ordered Mg0.5Zn0.5Sc2O4 in R3m, No. 160 by DFT (PBEsol) => shear modulus (Hill average) 67.48 GPa, Young's modulus (Hill average) 177.7 GPa, elastic constant C11 277.5 GPa, elastic constant C12 119.9 GPa, elastic constant C13 104.8 GPa
ordered GaAs0.5Sb0.5 in Cm, No. 8, uniaxially strained by -3% along [100] by r2SCAN+D4 => energy relative to the unstrained cell 8.717 meV/atom, uniaxial stress, positive in tension -3.683 GPa
Ga4N3As in P3m1, No. 156, uniaxially strained by -3% along [1-100] by DFT (PBEsol) (remark: without LO-TO splitting) => top optical phonon 630 cm⁻¹
Ga3NAs2 in P3m1, No. 156, (10-10) plane strained biaxially by +2.4% by DFT (LDA) (remark: without LO-TO splitting) => top optical phonon 557 cm⁻¹